Calculations on Hf₆CrBi₂ (P6̄2m) with r2SCAN meta-GGA yield a distance between the nearest hafnium and chromium atoms of 2.64 angstrom and a distance between the nearest hafnium and bismuth atoms of 3.04 angstrom.

With r2SCAN+rVV10, we obtain for Ba₆SbPo₂I₃ (C2/m) a distance between the nearest barium and antimony atoms of 3.39 angstrom, a distance between the nearest barium and polonium atoms of 3.49 angstrom and a distance between the nearest barium and iodine atoms of 3.57 angstrom.

Calculations on YPd₃P₂ (C2/m) with r2SCAN meta-GGA yield a distance between the nearest palladium and phosphorus atoms of 2.27 angstrom and a distance between the nearest yttrium and phosphorus atoms of 2.95 angstrom.

With r2SCAN+rVV10, we obtain for C₁₂H₁₄O₂ (P1̄) a distance between the nearest carbon and hydrogen atoms of 1.08 angstrom, a distance between the nearest carbon and oxygen atoms of 1.21 angstrom and a closest C–C contact distance of 1.32 angstrom.

Calculations on chlorothionite K₂Cu(SO₄)Cl₂ with r2SCAN+U yield a distance between the nearest sulfur and oxygen atoms of 1.46 angstrom, a distance between the nearest copper and oxygen atoms of 2.01 angstrom, a distance between the nearest copper and chlorine atoms of 2.24 angstrom and a distance between the nearest potassium and oxygen atoms of 2.72 angstrom.

With r2SCAN meta-GGA, we obtain for Zr₃TiAs₄ (P3m1) a distance between the nearest titanium and arsenic atoms of 2.55 angstrom and a distance between the nearest zirconium and arsenic atoms of 2.67 angstrom.

With r2SCAN meta-GGA, we obtain for Cs₄TlPb₃F₁₂ (Im3̄m) a distance between the nearest lead and fluorine atoms of 2.39 angstrom, a distance between the nearest thallium and fluorine atoms of 2.42 angstrom and a distance between the nearest cesium and fluorine atoms of 3.40 angstrom.

With r2SCAN meta-GGA, we obtain for TiPdPtCu (I4̄m2) a distance between the nearest palladium and copper atoms of 2.69 angstrom, a distance between the nearest titanium and palladium atoms of 2.69 angstrom and a distance between the nearest titanium and platinum atoms of 2.69 angstrom.

Calculations on CsTi₂(PO₃F)₂(PO₄)F₂ (P2/c) with r2SCAN meta-GGA yield a distance between the nearest phosphorus and oxygen atoms of 1.51 angstrom, a distance between the nearest phosphorus and fluorine atoms of 1.56 angstrom, a distance between the nearest titanium and fluorine atoms of 1.83 angstrom and a distance between the nearest cesium and fluorine atoms of 3.04 angstrom.

Calculations on NiRh6Ga5 (Immm) with r2SCAN meta-GGA yield a distance between the nearest rhodium and gallium atoms of 2.54 angstrom and a distance between the nearest nickel and rhodium atoms of 2.60 angstrom.

With r2SCAN+rVV10, we obtain for RbMnSbSe₃ (Cmc2₁) a distance between the nearest manganese and selenium atoms of 2.50 angstrom, a distance between the nearest antimony and selenium atoms of 2.68 angstrom and a distance between the nearest rubidium and selenium atoms of 3.45 angstrom.

With r2SCAN+rVV10, we obtain for Te₃Se (Im3̄m) a distance between the nearest tellurium and selenium atoms of 3.08 angstrom and a closest Te–Te contact distance of 3.08 angstrom.

Calculations on Tl₃CeY₂S₆ (C2/m) with r2SCAN+rVV10 yield a distance between the nearest yttrium and sulfur atoms of 2.75 angstrom, a distance between the nearest cerium and sulfur atoms of 2.84 angstrom and a distance between the nearest thallium and sulfur atoms of 3.18 angstrom.

Calculations on Rb₆Be₈O₁₁ (P1̄) with r2SCAN meta-GGA yield a distance between the nearest beryllium and oxygen atoms of 1.50 angstrom and a distance between the nearest rubidium and oxygen atoms of 2.77 angstrom.

Calculations on CrMnPd₄Ga₂ (P4/mmm) with r2SCAN meta-GGA yield a distance between the nearest manganese and palladium atoms of 2.68 angstrom, a distance between the nearest palladium and gallium atoms of 2.68 angstrom and a distance between the nearest chromium and palladium atoms of 2.71 angstrom.

Calculations on Hf2Zn2Al (Cmmm) with r2SCAN meta-GGA yield a closest Zn–Zn contact distance of 2.50 angstrom, a distance between the nearest zinc and aluminum atoms of 2.63 angstrom and a distance between the nearest hafnium and zinc atoms of 2.84 angstrom.

With r2SCAN meta-GGA, we obtain for MgZn (Cmmm) a closest Zn–Zn contact distance of 2.64 angstrom and a distance between the nearest magnesium and zinc atoms of 2.85 angstrom.

With r2SCAN meta-GGA, we obtain for NiCu (I4₁/amd) a distance between the nearest nickel and copper atoms of 2.48 angstrom and a closest Ni–Ni contact distance of 2.48 angstrom.

Calculations on C₉H₁₁FN₂O₅ (P2₁) with r2SCAN+rVV10 yield a distance between the nearest hydrogen and oxygen atoms of 0.98 angstrom, a distance between the nearest hydrogen and nitrogen atoms of 1.03 angstrom, a distance between the nearest carbon and hydrogen atoms of 1.08 angstrom, a distance between the nearest carbon and oxygen atoms of 1.22 angstrom, a distance between the nearest carbon and nitrogen atoms of 1.36 angstrom and a distance between the nearest carbon and fluorine atoms of 1.41 angstrom.

With r2SCAN meta-GGA, we obtain for V₂Ir₂GeSi (Pm) a distance between the nearest vanadium and iridium atoms of 2.44 angstrom, a distance between the nearest iridium and silicon atoms of 2.46 angstrom and a distance between the nearest iridium and germanium atoms of 2.50 angstrom.

With r2SCAN meta-GGA, we obtain for Mg17PdGa11 (Cm) a distance between the nearest palladium and gallium atoms of 2.57 angstrom, a closest Ga–Ga contact distance of 2.62 angstrom, a distance between the nearest magnesium and palladium atoms of 2.77 angstrom, a distance between the nearest magnesium and gallium atoms of 2.80 angstrom and a closest Mg–Mg contact distance of 2.98 angstrom.

Calculations on MgGaF₅ (C222₁) with r2SCAN meta-GGA yield a distance between the nearest gallium and fluorine atoms of 1.84 angstrom and a distance between the nearest magnesium and fluorine atoms of 1.93 angstrom.

Calculations on VPdPt (Imm2) with r2SCAN meta-GGA yield a distance between the nearest palladium and platinum atoms of 2.70 angstrom and a distance between the nearest vanadium and platinum atoms of 2.70 angstrom.

With r2SCAN+rVV10, we obtain for C13H18BrClO3 (P21) a distance between the nearest carbon and hydrogen atoms of 1.08 angstrom, a distance between the nearest carbon and oxygen atoms of 1.21 angstrom, a closest C–C contact distance of 1.34 angstrom, a distance between the nearest carbon and chlorine atoms of 1.84 angstrom and a distance between the nearest carbon and bromine atoms of 1.99 angstrom.